crystal	symmetry	system	theory	result
ordered Mg0.25Cd0.25Zn0.5O	P3m1	-2.25% equibiaxial strain in (0001), other strain components zero	HSE06@PBE	calculated band gap 1.92 eV
W3HfS4Se4	P-6m2	-	PBE+D3(BJ)	formation enthalpy -0.85 eV atom⁻¹
Sb2SSeI2	-	sheet, +3% biaxial strain in its plane	PBE+D3(BJ)	E(ε) − E(0) 4.586 meV/atom; average in-plane stress (tensile positive) 0.766 N/m
barium tin ruthenium oxide (Ba3Sn2RuO9)	P-3m1	-	DFT (PBE)	calculated band gap 0.00 eV
niobium tungsten telluride (NbWTe4)	-	2D form, uniaxial Δa/a0 = +3%, with a the shortest lattice vector	PET-OMat-S (machine-learned potential)	E(ε) − E(0) 5.121 meV/atom; σ2D (uniaxial, tensile positive) 1.423 N/m
Sc2Te3	-	sheet	DFT (PBEsol)	calculated Eg^dir 0.981 eV
LuCuNBr	P3m1	keeping the LuCuNI lattice	DFT (PBEsol)	lowest zone-center optical phonon frequency (negative if imaginary) -66.42 cm-1; direction-averaged optical dielectric constant 6.800
ordered W0.5Mo0.5S1.75Se0.25	Cm	-1% axial strain in the [001] direction	MACE-MPA-0+D3(BJ) (machine-learned potential)	V/N 18.1 Å3/atom